DFT results

- hexagonal SrNiCuSi [P63mc, #186], [11-20] axis strained uniaxially by -0.8%: v2-sregTM DOS near E_F (about ±0.2 eV) 0.443 states/eV per atom
- trigonal AcAgTeO6 [P312, #149]: PBEsol (remark: doubtful: a missing or small moment may come from starting with too little spin, or none) DOS near E_F (about ±0.2 eV) 0.908 states/eV per atom
- tetragonal Co4Cu3 [I4/mmm, #139]: r2SCAN+SOC DOS near E_F (about ±0.2 eV) 0.669 states/eV per atom, largest on-site spin moment 1.861 μ_B, maximum absolute local orbital moment 0.074 μ_B
- orthorhombic Pt3Ni3Mg2 [Pmmm, #47]: HSE06 DOS near E_F (about ±0.2 eV) 0.282 states/eV per atom, DOS spin polarization near E_F -22.48 %, largest on-site spin moment 0.934 μ_B
- PdAuSi4 [P4/mmm]: r2SCAN DOS near E_F (about ±0.2 eV) 0.406 states/eV per atom
- orthorhombic Ba2PtPdPb4 [Amm2, #38], cell parameters taken from Ba2PtPdSn4: MS-B86bl DOS near E_F (about ±0.2 eV) 0.398 states/eV per atom
- orthorhombic BaZnPbGa2 [Imm2, #44]: HSE12s DOS near E_F (about ±0.2 eV) 0.216 states/eV per atom
- rhombohedral LaNiO3 [R-3c, #167], biaxial ε_∥ = +3%, (0001) plane: r2SCAN DOS near E_F (about ±0.2 eV) 0.336 states/eV per atom, strain energy E_s 19.42 meV atom⁻¹, mean biaxial stress (tension positive) 9.030 GPa